formula; symmetry; theory; remark; result
NbWAl₆; Cmmm, No. 65; MACE-MPA-0 (machine-learned potential); -; "G_Hill 100.3 GPa; VRH-averaged elastic modulus E 248.5 GPa; Hill-averaged Poisson ratio 0.239; aggregate compressional wave velocity V_P 6.907 km/s; transverse elastic wave velocity in the polycrystal 4.046 km/s; elastic Debye temperature θ_D 543.2 K"
TiNbCu₄Al₂; Pmm2, No. 25; PET-OMat-S (machine-learned potential); -; "G_Hill 53.43 GPa; VRH-averaged elastic modulus E 140.5 GPa"
CuIn₂O₄; Fd3̄m, No. 227; MACE-MPA-0 (machine-learned potential); -; "G_Hill 41.21 GPa; VRH-averaged elastic modulus E 109.9 GPa; c11 150.8 GPa; c12 90.18 GPa; c44 50.63 GPa; Hill-averaged Poisson ratio 0.334"
Ta2Ru2CN3; C2/m; MACE-MPA-0 (machine-learned potential); doubtful: it relaxed to a cell whose proportions differ from the given one's by over 8%; "G_Hill 41.19 GPa; VRH-averaged elastic modulus E 116.9 GPa; Hill-averaged Poisson ratio 0.419; aggregate compressional wave velocity V_P 4.953 km/s; transverse elastic wave velocity in the polycrystal 1.851 km/s; elastic Debye temperature θ_D 284.1 K"